Calculated properties

Q: What does r2SCAN meta-GGA give for RhLaSi3 (space group I4mm)?
A: The plasma frequency ωp is 4.20 eV, the root-mean-square Fermi velocity is 5.79 ×10⁵ m/s, the ρ0 × λ is 17.2 ×10⁻¹⁶ Ω m², the smallest intraband plasma frequency is 3.96 eV, the maximum plasma energy ħω_p is 4.32 eV and the resistivity scaling figure of merit ρλ for the best axis is 16.7 ×10⁻¹⁶ Ω m².